First-principles data

Q: What does DFT (LDA) give for a neutral vacancy on the S sublattice (VS) (4-fold site) in MgMnBi2S4Cl2 (C2/m, #12) (30-atom cell, from the pure elements) (remark: not the ground state; doubtful: it includes the strain energy of another functional's geometry)?
A: The E_f is 2.23 eV.

Q: What does revTPSS give for a neutral Al vacancy (site 1 of 2) in HgAl2SeTe3 (P1) (35-atom cell, from the pure elements) (remark: doubtful: it includes the strain energy of another functional's geometry)?
A: The E_f is 2.63 eV.

Q: What does DFT (r2SCAN) give for a neutral vacancy on the Al sublattice (VAl) (3-fold site) in Ba4SrGaAl5 (P-6m2, #187) (33-atom cell, from the pure elements)?
A: The E_f is 1.10 eV.

Q: What does r2SCAN+rVV10 give for the neutral N self-interstitial (N_i) in Sc3TiN4 (Cmmm, #65) (32-atom cell, from the pure elements)?
A: The E_f is 3.39 eV.

Task: estimate the optB88-vdW result for a neutral Pt antisite on the Ga site (PtGa) (5-fold site) in Y2PtCu4Ga3 (P-4m2, #115) (30-atom cell, from the pure elements) (remark: doubtful: it includes the strain energy of another functional's geometry).
Answer: E_f -0.30 eV

Task: estimate the PET-OMat-S (machine-learned potential) result for a neutral Ni antisite on the Fe site (NiFe) in FePdNi (I4mm, #107) (27-atom cell, from the pure elements).
Answer: E_f 0.00 eV

Q: What does hybrid DFT (HSE06) give for a neutral Ga antisite on the Ti site (GaTi) (next to 3 As, 3 Ga and 2 Ti) in Ti10Ga3As3 (P-62m, #189) (48-atom cell, from the pure elements) (remark: doubtful: it includes the strain energy of another functional's geometry)?
A: The E_f is 1.79 eV.

Q: What does SCAN+rVV10 give for a neutral vacancy on the Cr sublattice (VCr) in AgCr4AlS8 (F-43m, #216) (28-atom cell, from the pure elements) (remark: not the ground state; doubtful: it includes the strain energy of another functional's geometry)?
A: The E_f is 4.88 eV.